Calculations on the gas-phase dissociative ionization e⁻ + SnCl3(O2CH) → SnCl3 + O2CH⁺ (rearranged) + 2 e⁻ with B2GP-PLYP-D3(BJ)//ωB97X-D3(BJ) (remark: not checked against measurements) yield a thermodynamic threshold (T = 0 K) of 11.09 eV. With CCSD(T)//ωB97X-D3(BJ), we obtain for the gas-phase dissociative electron attachment e⁻ + ScCl2(OEt) → ScCl2⁻ + OEt (remark: not checked against measurements; spin-contaminated; a structure keeps a stray imaginary mode) a thermodynamic threshold (T = 0 K) of 3.77 eV. Calculations on the gas-phase ion-pair formation e⁻ + Zn(NEtMe)2 → Zn(NEtMe)⁻ + NEtMe⁺ (rearranged) + e⁻ with PBE0-D3(BJ)//ωB97X-D3(BJ) (remark: not checked against measurements) yield a thermodynamic threshold (T = 0 K) of 6.87 eV. With ωB97M-V//ωB97X-D3(BJ), we obtain for the reaction MoH(CO)(g) + e⁻ → MoH⁻(g) + CO⁺(g) + e⁻ (remark: not checked against measurements; a ground state's spin is unsure) a thermodynamic threshold (T = 0 K) of 14.52 eV. Calculations on the gas-phase ion-pair formation e⁻ + PhNHMe → C7H8N⁺ (SMILES C[N]c1ccccc1) + H⁻ + e⁻ (parent molecule: N-methylaniline) with ωB97M-V//ωB97X-D3(BJ) (remark: not checked against measurements) yield a thermodynamic threshold (T = 0 K) of 10.62 eV. Calculations on the gas-phase dissociative electron attachment e⁻ + SnMe2(NH2)2 → SnMe(NH2)2⁻ + CH3 with r2SCAN-D4//ωB97X-D3(BJ) (remark: not checked against measurements) yield a thermodynamic threshold (T = 0 K) of 0.80 eV. Calculations on the gas-phase ion-pair formation e⁻ + AsCl2(NEt2) → AsCl(NEt2)⁺ + Cl⁻ + e⁻ with r2SCAN-D4//ωB97X-D3(BJ) (remark: not checked against measurements) yield a thermodynamic threshold (T = 0 K) of 6.33 eV. With B2GP-PLYP-D3(BJ)//ωB97X-D3(BJ), we obtain for the gas-phase dissociative electron attachment e⁻ + ZnEt(SH) → ZnEt⁻ + SH (remark: not checked against measurements) a thermodynamic threshold (T = 0 K) of 2.88 eV.